Calculated properties

compound  symmetry  case  theory  result  measured
orthorhombic indium monochloride (InCl)  Cmcm, No. 63  -  r2SCAN  unit-cell edge length a 4.295 Å; b-axis lattice constant 12.37 Å; lattice parameter c 4.444 Å; ρ 4.228 g/cm3; average nearest-neighbor distance ⟨d<sub>NN</sub>⟩ 2.816 Å; d<sub>min</sub>(Cl–first shell) 2.816 Å  density 4.18 g/cm³ (red, 298 K)
monoclinic Tl<sub>2</sub>SnMg<sub>2</sub>Te<sub>4</sub>  C2/m, No. 12  -  r2SCAN  unit-cell edge length a 16.91 Å; b-axis lattice constant 4.536 Å; lattice parameter c 8.457 Å; ρ 5.893 g/cm3; average nearest-neighbor distance ⟨d<sub>NN</sub>⟩ 2.989 Å; conventional-cell β 109.3 degrees  -
orthorhombic CsBi<sub>2</sub>F<sub>7</sub>  Cmmm, No. 65  pressure: 2.5 GPa  r2SCAN  unit-cell edge length a 7.192 Å; b-axis lattice constant 11.65 Å; lattice parameter c 4.487 Å; ρ 6.041 g/cm3; average nearest-neighbor distance ⟨d<sub>NN</sub>⟩ 2.371 Å; d<sub>min</sub>(Bi–first shell) 2.260 Å  -
orthorhombic Pb<sub>2</sub>MgSSe<sub>2</sub>  Imm2, No. 44  -0.75% [100] uniaxial strain  r2SCAN  unit-cell edge length a 4.061 Å; b-axis lattice constant 5.961 Å; lattice parameter c 12.65 Å; ρ 6.816 g/cm3; average nearest-neighbor distance ⟨d<sub>NN</sub>⟩ 2.827 Å; d<sub>min</sub>(S–first shell) 2.642 Å  -
monoclinic MgCd<sub>2</sub>HgTe<sub>4</sub>  Pm, No. 6  -  r2SCAN  unit-cell edge length a 7.989 Å; b-axis lattice constant 4.632 Å; lattice parameter c 8.004 Å; ρ 5.704 g/cm3; average nearest-neighbor distance ⟨d<sub>NN</sub>⟩ 2.820 Å; conventional-cell β 109.3 degrees  -
RbK2P  Fm-3m  -  r2SCAN  unit-cell edge length a 7.991 Å; ρ 2.534 g/cm3; average nearest-neighbor distance ⟨d<sub>NN</sub>⟩ 3.460 Å  -
tetragonal In<sub>2</sub>CdF<sub>4</sub>  I4/mmm, No. 139  -  r2SCAN+rVV10  unit-cell edge length a 3.839 Å; lattice parameter c 15.36 Å; ρ 6.134 g/cm3; average nearest-neighbor distance ⟨d<sub>NN</sub>⟩ 2.356 Å; d<sub>min</sub>(In–first shell) 2.388 Å; largest In–ligand distance in the first coordination shell 2.388 Å  -
SnGe2  P-3m1  +1% biaxial strain in the (0001) plane  r2SCAN  unit-cell edge length a 4.275 Å; lattice parameter c 10.34 Å; ρ 5.358 g/cm3; average nearest-neighbor distance ⟨d<sub>NN</sub>⟩ 2.519 Å; d<sub>min</sub>(Ge–first shell) 2.463 Å; largest Ge–ligand distance in the first coordination shell 2.633 Å  -